Within PBEsol, diffusion of the interstitial B along the Σ5 (210)[001] symmetric tilt grain boundary in CsCl-type NiAl (remark: not checked against measurements) is found to have an E_segr vs the same defect in bulk NiAl (<0 = bound) of -3.13 eV.